{"formula": "splitting of a free ReF6 molecule into neutral ReF5 and F fragments", "xc": "CCSD(T)//ωB97X-D3(BJ)", "remark": "not checked against measurements; some of this molecule's thresholds have a large triples correction", "dissociation energy at 0 K [eV]": 3.87}
{"formula": "SiGe (F-43m) with Al on 3.12% of the Ge sites (7.3×10²⁰ cm⁻³)", "case": "ordered alloy, periodic array of neutral dopants, at the undoped r2SCAN lattice, no spin-orbit coupling", "xc": "LAK on r²SCAN geometries", "remark": "not checked against measurements", "VBM position above EF [eV]": 0.276, "EC − EF [eV]": 1.337}
{"formula": "gaseous InH2Br⁻", "case": "doublet, anion of: bromodihydridoindium", "xc": "ωB97X-D3(BJ)", "net atomic charge of indium in the Hirshfeld scheme [e]": -0.08, "Hirshfeld partial charge on each hydrogen atom [e]": -0.22, "net atomic charge of bromine in the Hirshfeld scheme [e]": -0.49, "Hirshfeld spin population ρ_spin(In)": 0.77, "Hirshfeld spin density on each hydrogen atom": 0.08, "Hirshfeld spin population ρ_spin(Br)": 0.07}
{"formula": "amorphous InGaZnO4 (cooled at 270 K/ps)", "case": "Ga atom (neighbours O at 1.87, 1.92, 1.93, 1.94 and 2.01 Å; nearest metal Ga at 2.79 Å), defect-free, quenched sample 8", "xc": "r²SCAN ΔSCF", "remark": "not checked against measurements; a learned potential made the glass", "ΔBE(Ga 2p) relative to the Ga mean in the defect-free film [eV]": -0.29}
{"formula": "gas-phase reaction TaI5 → TaI4 + I", "xc": "a collision-limit estimate on ωB97M(2)//PBE0-D3(BJ) with Lindemann falloff", "remark": "not checked against measurements", "log10 of the upper-bound first-order rate constant (s⁻¹) at 300 °C under 100 Pa of N2": -0.7}
{"formula": "a parallel bilayer of InSe sliding from AbbA BccB to AbbA CaaC stacking", "case": "under a vertical pressure of 4 GPa, sites lettered from the bottom, anions in capitals", "xc": "HSE06-D3(BJ) on r²SCAN+rVV10 geometries", "remark": "not checked against measurements", "Δ(V_vac,top − V_vac,bottom) [mV]": 3.1, "switchable 2D polarization (half the absolute change in out-of-plane dipole moment per unit area) [pC/m]": 0.014}
{"formula": "tetragonal (P42/nmc) HfO2 with La on 6.25% of the cation sites and compensating vacancies on 1.56% of the O sites", "case": "clamped to the polar phase's (001) plane at -3% biaxial strain, in its own lowest orientation, one quasi-random Hf30La2O63 cell", "xc": "r²SCAN+rVV10", "remark": "the tetragonal cell is distorted, and is tetragonal only on average", "cell volume per cation [Å^3]": 32.54, "(σxx + σyy)/2 with z along the plane normal, tensile positive [GPa]": -13.1}
{"formula": "formation of atomic boron and hexafluoroacetylacetonate from BOC(CF3)(CHC(CF3)(O)) on Cu(111) (all species adsorbed)", "case": "hfac: hexafluoroacetylacetonate", "xc": "optB88-vdW//rev-vdW-DF2", "remark": "not checked against measurements", "ΔE_rxn (species adsorbed separately) [eV]": 1.70}
{"formula": "electron-impact fragmentation of WH2F4 gas into the cation WHF4⁺ and the atomic anion H⁻", "xc": "r²SCAN-D4//ωB97X-D3(BJ)", "remark": "not checked against measurements", "0 K thermochemical threshold energy [eV]": 10.25}
{"formula": "tetragonal HfO2:Si (P42/nmc, Si at 6.25% of cations)", "case": "clamped to the polar phase's (111) plane at -1% biaxial strain, in its own lowest orientation, one quasi-random Hf30Si2O64 cell", "xc": "r²SCAN+rVV10", "remark": "not checked against measurements; the tetragonal cell is distorted, and is tetragonal only on average", "mean optical dielectric constant": 4.62}
{"formula": "Si2H6/CoSi2(111) (Si termination, CO precoverage 3.6 nm⁻²)", "case": "1.12 nm² cell", "xc": "rev-vdW-DF2", "net QTAIM charge on the adsorbate [e]": 0.01, "work function change upon adsorption, ΔΦ [eV]": -0.16, "highest adsorbate normal-mode frequency (harmonic approximation) [cm-1]": 2171}
{"formula": "Ge dangling-bond defect of the Ge_2O≡Ge type near the interface of Al2O3 on Ge(001)", "case": "0.3 Å into the Ge from interface 2, the lower (001) face of Ge against Al2O3, total charge +1, reaction: Ge-H + H on an anion → bare Ge + H2", "xc": "HISS", "remark": "one path at one site in one model; the atom ends bonded to another, not bare; not checked against measurements", "activation energy of the reverse reaction [eV]": 0.18, "reaction energy, ΔE [eV]": 1.37}